DFT results

Compound  Symmetry  Case  Functional  Remark  Result
TiZr<sub>2</sub>NbN<sub>4</sub>  Cmmm, #65  -  PET-MAD-S 1.6 (machine-learned potential)  -  energy of formation -1.72 eV per atom
GeSi3  Cm  +1% uniaxial strain along [001]  GGA-PBE  -  hole mass (harmonic mean over directions) 0.258 m_e; energy relative to the unstrained cell 0.857 meV/atom; uniaxial stress, positive in tension 1.177 GPa
SnPtS<sub>2</sub>Se<sub>2</sub>  C2/m, #12  -  MACE-MPA-0 (machine-learned potential)  doubtful: it includes the strain energy of another functional's geometry  energy of formation -0.35 eV per atom
Hf<sub>2</sub>ZrS<sub>2</sub>Se<sub>4</sub>  Cm, #8  at 8 GPa  r2SCAN+D3(BJ)  -  longest distance from Zr to its first shell of neighbours 2.661 Å; change in volume -13.64 %